Simulation summary

r²SCAN predicts that SrLa$_3$LuSi$_3$O$_{13}$ [P2$_1$] has a V/N of 14 Å³ per atom.
r²SCAN gives Sm7Ir3O18 [P-1] a ρ$_{calc}$ of 8.17 g/cc and an energy relative to competing phases of 69 meV/atom.
r2SCAN+rVV10 predicts that Ir$_2$Si$_3$Te$_3$ [R-3] has a V/N of 22 Å³ per atom.
r2SCAN+U gives Ni$_5$MnTi$_2$O$_{12}$ [R3] a maximum atomic magnetic moment μ$_{max}$ of 2.57 μ_B, a magnetization of 0.00 T and a ferromagnetic stabilization energy relative to the lowest competing magnetic order of -18 meV per magnetic atom.
r2SCAN+DMFT at 600 K with a fixed double counting predicts that half-Heusler MnAuSn (double counting: fixed, bands: r2scan, kelvin: 600, wavelength: 5000) has an energy gap of the paramagnetic phase in the DMFT optical-response calculation of 0.0 eV, a DMFT reflectance at 5000 nm of 82 %, a DMFT absorption coefficient at 5000 nm of 25.3 per μm, a DMFT optical spectral weight below 0.5 eV relative to band theory of 112 %, a DMFT solar absorptance of a flat surface of 37 % and a light transmittance τ$_v$ (metal film, thickness 10 nm, DMFT) of 27 %.
r2SCAN+U gives Lu$_3$BiMo$_2$O$_{12}$ [P2] a formation enthalpy of -2.8 eV per atom.
r²SCAN predicts that NbZn$_2$Ga [P4/mmm] (spin-orbit: if heavy) has a r2SCAN resistivity of a square wire of width 8 nm at 300 K, including any spin-orbit correction of 27.6 μΩ cm.
r2SCAN+D4 predicts that Y2TaC2 [P-3m1] has a rigidity modulus of 46 GPa and an elastic modulus of 122 GPa.